Calculated properties

* NiOsSb6 [C2/m]: PBEsol shear modulus μ 56 GPa, E 141 GPa
* Ni2GaO4 [Fd-3m]: r2SCAN mass loss as O2 in the first decomposition step 2.2 %
* Rb5DyO4 [Pbca]: r2SCAN (remark: 4f moments left out) net magnetization 0.00 μB per atom
* YSi3 [I4/mmm], (301)-oriented surface: r2SCAN specific surface energy 0.95 J/m2